When Rh on Ba's site in rhombohedral BaTiO3 [R3m] (in the growth that favours it most, with chemical potentials relative to the elements of 0 eV for Rh and -5.37 eV for Ba) is calculated with r2SCAN with HSE06 band edges (remark: not checked against measurements), the formation energy (charge +3, Fermi level at VBM) is -1.63 eV, the formation energy (charge +2, Fermi level at VBM) is -0.99 eV, the formation energy (charge +1, Fermi level at VBM) is 0.07 eV, the formation energy (charge 0, Fermi level at VBM) is 2.58 eV, the formation energy (charge -1, Fermi level at VBM) is 5.29 eV and the defect formation energy E^f for a mid-gap Fermi level is 2.05 eV.

When Ta on Zn's site in MgZn7Se8 [F-43m] (an ordered alloy, on the 4b site with 4 Se neighbours at a mean 2.47 Å, in the growth that favours it most, with chemical potentials relative to the elements of -0.07 eV for Ta and -0.24 eV for Zn) is calculated with r2SCAN with HSE06 band edges (remark: an unsure finite-size correction; not checked against measurements), the formation energy (charge +3, Fermi level at VBM) is -0.78 eV.